{"formula": "AlBNAs", "sg": "R3m", "xc": "PET-OMAD-S+D3(BJ) (machine-learned potential)", "shear modulus (Hill average) [GPa]": 89.83, "Young's modulus (Hill average) [GPa]": 225.8, "elastic constant C11 [GPa]": 305.5, "elastic constant C12 [GPa]": 86.73, "elastic constant C13 [GPa]": 69.01, "elastic constant C33 [GPa]": 334.1}
{"formula": "lead telluride", "sg": "P-6m2", "xc": "DFT (PBEsol)", "density of states within about 0.2 eV of the Fermi level [states/eV per atom]": 0.321, "mean Fermi velocity [10⁵ m/s]": 5.116, "shear modulus (Hill average) [GPa]": 11.88, "Young's modulus (Hill average) [GPa]": 32.32, "elastic constant C11 [GPa]": 41.83, "elastic constant C12 [GPa]": 29.72, "measured": "PbTe (Fm-3m): Young's modulus = 56.9 GPa; PbTe (cubic, Fm-3m): shear modulus = 22 GPa (polycrystal, 293 K)"}
{"formula": "AlBNP", "sg": "P3m1", "case": "(0001) plane strained biaxially by +1.6%", "xc": "PET-MAD-S 1.6 (machine-learned potential)", "energy relative to the unstrained cell [meV/atom]": 7.347, "mean in-plane stress, positive in tension [GPa]": 6.225}
{"formula": "tin arsenide", "sg": "Fm-3m", "case": "cell parameters taken from SnTe", "xc": "DFT (PBEsol)", "density of states within about 0.2 eV of the Fermi level [states/eV per atom]": 0.541, "mean Fermi velocity [10⁵ m/s]": 10.48}
{"formula": "Co6TiTa", "sg": "P-6m2", "xc": "PET-OMat-S (machine-learned potential)", "bulk modulus [GPa]": 207}
{"formula": "cubic diamond (carbon)", "case": "under an applied pressure of 15 GPa", "xc": "DFT (PBEsol)", "lattice constant a [Å]": 3.517, "density [g/cm³]": 3.669, "mean distance to the nearest neighbour [Å]": 1.523, "shortest distance from C to its first shell of neighbours [Å]": 1.523, "longest distance from C to its first shell of neighbours [Å]": 1.523, "change in volume [%]": -3.101, "measured": "C (diamond, Fd-3m) at ambient pressure: a = 3.567 Å (natural diamond), density = 3.5 g/cm³ (300 K)"}
{"formula": "AgCuSn2", "sg": "P3m1", "xc": "DFT (PBEsol)", "volume [Å³/atom]": 20}
{"formula": "NaBr", "sg": "Fm-3m", "case": "on the lattice of AgBr", "xc": "DFT (PBE)", "computed smallest direct gap [eV]": 4.353, "measured": "unstrained NaBr (Fm-3m): band gap = 7.7 eV (single crystal)"}